With PBEsol, we obtain for the (210) surface of Sn9P8S (space group I4/mmm) a surface formation energy of 0.58 J m⁻².
With r2SCAN+U, we obtain for the (01-12) surface of NiMnF6 (space group R-3) a surface formation energy of 0.47 J m⁻².
In experiments on Pb (fcc, Fm-3m), the mean surface energy is 0.61 J/m² (value for 0 K). With r2SCAN+rVV10, we obtain for a fcc Pb(111) slab a surface formation energy of 0.48 J m⁻².
With r2SCAN, we obtain for the (001) surface of PrNi2Si2 (space group I4/mmm) (no spin) a surface formation energy of 1.61 J m⁻².
Calculations on a M'-HoTaO4(010) slab with r2SCAN yield a surface formation energy of 0.84 J m⁻².
Calculations on the (130) surface of V3CAs (space group Cmcm) with r2SCAN yield a surface formation energy of 1.35 J m⁻².
Calculations on a cubic AgSn3P4(210) slab (space group Pm-3m) with PBEsol yield a surface formation energy of 0.64 J m⁻².
With r2SCAN, we obtain for a rhombohedral YSnP2(0001) slab (space group R-3m) (another cut) a surface formation energy of 1.18 J m⁻².
With r2SCAN, we obtain for a cubic YRh3C(100) slab (space group Pm-3m) a surface formation energy of 1.87 J m⁻².
Calculations on a cubic CaH2(111) slab (space group Fm-3m) with r2SCAN yield a surface formation energy of 0.40 J m⁻².
With r2SCAN, we obtain for a monoclinic Ac3Cu2Ge4(112) slab (space group C2/m) a surface formation energy of 0.94 J m⁻².
With r2SCAN, we obtain for a cubic Sn8P7S(210) slab (space group Fm-3m) a surface formation energy of 0.52 J m⁻².